{"compound": "breaking of the Si-O bond in a cluster model of SiO2, Si(OSiH3)(OH)2-OSiH3, on reaction with NH3 in the aqueous phase", "system": "microsolvated by 3 extra waters, 1 mol/L etchant, associative route", "method": "PBE0-D3(BJ)/SMD//B3LYP-D4", "remark": "this method missed its lab check", "Δ‡G at 25 °C (greatest increase from the reactants or any preceding local minimum) [kJ mol⁻¹]": 120.3, "decadic logarithm of the Eyring–Polanyi rate per bond in s⁻¹ at 25 °C with etchant at 1 mol dm⁻³": -8.3}
{"compound": "the aqueous cleavage of the Si-C bond of Si(OH)3-CH3 (a cluster model of a low-k organosilicate) by OH⁻", "system": "3 further explicit waters, etchant at 1 mol/L, associative path", "method": "ωB97M-V/C-PCM//B3LYP-D4", "remark": "this method missed its lab check", "Δ‡G at 25 °C (greatest increase from the reactants or any preceding local minimum) [kJ mol⁻¹]": 117.6, "decadic logarithm of the Eyring–Polanyi rate per bond in s⁻¹ at 25 °C with etchant at 1 mol dm⁻³": -7.8}
{"compound": "OH⁻ attack on cluster-modeled low-k organosilicate (Si(CH3)(OH)2-OSiH3) in water with Si-O bond rupture", "system": "microsolvated by 3 extra waters, 1 mol/L etchant, associative route", "method": "LC-ωPBE-D3(BJ)/SMD//B3LYP-D4", "remark": "this method missed its lab check", "Δ‡G at 25 °C (greatest increase from the reactants or any preceding local minimum) [kJ mol⁻¹]": 69.0, "decadic logarithm of the Eyring–Polanyi rate per bond in s⁻¹ at 25 °C with etchant at 1 mol dm⁻³": 0.7}
{"compound": "the aqueous cleavage of the Hf-O bond of Hf(OH)2F-OHf(OH)3 (a cluster model of HfO2) by water", "system": "3 further explicit waters, in pure water, hydrolysis", "method": "r²SCAN-D4/SMD//B3LYP-D4", "remark": "this method missed its lab check; the metal has fewer neighbors than in many solids, so may react far more easily than its film; the metal may hold too few waters; ωB97M-V's barriers on metals are below measured ones; forms with a further bridge, which can be much lower, were left out", "Δ‡G at 25 °C (greatest increase from the reactants or any preceding local minimum) [kJ mol⁻¹]": 51.4, "log10(k_Eyring/s⁻¹) per bond at 25 °C in pure water": 3.8}